gaseous W(CO)5(py)⁺, doublet, cation of: pentacarbonyl(pyridine)tungsten | ωB97X-D3(BJ) | maximum C-W-N angle: 180 degrees